Simulation summary

HSE predicts that Cd2HgZn3Se6 (space group Cm) has a lattice parameter a of 15.51 angstrom, a length of lattice vector b of 4.174 angstrom and a c lattice constant of 10.02 angstrom. rev-vdW-DF2 predicts that Na substituting for Ba in rhombohedral BaBiO3 (space group R-3) (1 of 6 replaced) has a mean density of states in a window of roughly ±0.4 eV centred on E_F of 0.148 states/eV per atom. HSE predicts that Ca2La2Ir (space group P2/m) has a mean density of states in a window of roughly ±0.4 eV centred on E_F of 0.718 states/eV per atom. GGA-PBEsol predicts that the (10-10) surface of Mg5Bi (space group R32) (8.0 Å film) has a specific surface energy of 0.63 J/m². optB88-vdW gives a neutral La vacancy in KLaSiSe4 (space group P21) (28-atom cell) a calculated largest energy gap near the Fermi level of 1.438 eV and a calculated HOMO-LUMO gap of 0.000 eV. r²SCAN gives the (11-20) surface of BaSc2S3 (space group P-3m1) (9.5 Å film) a work function of 2.07 eV. optB88-vdW predicts that the (10-11) facet of Sn4SbP2 (space group R-3m) (3.5-Å-thick slab) has a work function of 4.21 eV. LDA predicts that Ge substituting for In (next to 2 As and 2 P) in In3Ga3PAs5 (space group Pm) (1 of 6 replaced) (remark: doubtful: it includes the strain energy of another functional's geometry) has an energy of substitution of 1.05 eV. LDA predicts that TiV2SnO (space group Cmcm) (remark: doubtful: it includes the strain energy of another functional's geometry) has an E_form of -1.08 eV atom⁻¹. HSE predicts that a neutral Li vacancy in LiZn2GaO4 (space group I-42m) (32-atom cell) has a calculated largest energy gap near the Fermi level of 2.904 eV, a calculated HOMO-LUMO gap of 0.000 eV, a total magnetization of the cell of 1 μ_B and a max. atomic spin moment m_s of 0.213 μ_B. HISS gives Y2Pt3Cu (space group P63/mmc) a calculated bandgap of 0.00 eV. r²SCAN+D3(BJ) gives B substituting for C in NaCl-type ThC (1 of 16 replaced) a mean density of states in a window of roughly ±0.4 eV centred on E_F of 0.460 states/eV per atom. HSE gives the (100) surface of Cs3AuGe4 (space group Pmmn) (7.1 Å film) an ionisation energy of 2.54 eV. HSE predicts that the (110) facet of Y3CuO6 (space group P-1) (5.8-Å-thick slab) has an ionisation energy of 6.59 eV. GGA-PBEsol predicts that delafossite CuCoO2 (space group R-3m) has a calculated bandgap of 0.42 eV. HISS+SOC gives the (010) surface of PbCd3S4 (space group Cm) (6.3 Å film) a calculated bandgap of 2.56 eV. mTASK predicts that a 2D slab of TiP2O6F2 (space group P-3m1) (3 layers thick) has an electron affinity (EA) of 4.49 eV. GGA-PBEsol gives a neutral Rh-on-Zn antisite in Ca2Rh3Zn (space group R-3m) (24 atoms per supercell, pure elements as reference) a ΔE_f of 0.08 eV. GGA-PBEsol gives P substituting for S (site 1 of 2) in Cu2CdGeS3Te (space group Cm) (1 in 12) an energy of substitution of 1.08 eV. HSE predicts that the (110) facet of MgZrPd2 (space group P4/mmm) (6.8-Å-thick slab) has a calculated bandgap of 0.00 eV. GGA-PBEsol predicts that the neutral Se self-interstitial in Cr4GeSe8 (space group F-43m) (calculated in a cell of 26 atoms) has a mean density of states in a window of roughly ±0.4 eV centred on E_F of 0.343 states/eV per atom, a spin polarization near the Fermi level of 50.46 %, a total magnetization of the cell of 21.15 μ_B and a max. atomic spin moment m_s of 2.766 μ_B. r²SCAN+rVV10 gives Ta substituting for Sn (next to 4 S and 2 Se) in Nb2Sn3S6Se4 (space group P1) (1 in 6) (remark: doubtful: it includes the strain energy of another functional's geometry) an energy of substitution of -1.56 eV. r²SCAN predicts that Ta substituting for Nb in NbMo4 (space group I4/m) (1 of 5 replaced) has an energy of substitution of -0.16 eV. HSE predicts that Bi substituting for Ni in wolframite NiWO4 (1 of 4 replaced) (remark: not the ground state) has an energy of substitution of 3.23 eV. r²SCAN+D3(BJ) predicts that a neutral Zn-on-Mg antisite in MgCdZnO3 (space group P-4m2) (48 atoms per supercell, pure elements as reference) has a ΔE_f of 2.51 eV. PET-OMat-S (machine-learned potential) predicts that Li substituting for Zn in B2 YbZn (space group Pm-3m) (1 of 16 replaced) has an energy of substitution of 0.88 eV. PET-OMat-S (machine-learned potential) predicts that B19 MoRh has an E_form of -0.20 eV atom⁻¹. rMS-RPBEl predicts that a (0001) thin film of CoPd (t_film ≈ 8 Å, surface ∥ parent {111}_cubic) has a mean density of states in a window of roughly ±0.2 eV centred on E_F of 0.782 states/eV per atom, a spin polarization near the Fermi level of -47.15 % and a max. atomic spin moment m_s of 2.003 μ_B. optB88-vdW gives In substituting for vanadium in Ba2VS4 (space group P21/m) (1 of 4 replaced) (remark: doubtful: it includes the strain energy of another functional's geometry) an energy of substitution of 1.17 eV. r²SCAN+rVV10 predicts that the (110) facet of NaTl2AlF6 (space group Fm-3m) (5.9-Å-thick slab) has a specific surface energy of 0.51 J/m². HSE predicts that Sr2Pb4Te3Se3 (space group C2/m) has an E_form of -1.02 eV atom⁻¹. LDA predicts that the (11-20) facet of GaAl3P2As2 (space group P3m1) (3.9-Å-thick slab) (remark: doubtful: it includes the strain energy of another functional's geometry) has a specific surface energy of 0.76 J/m².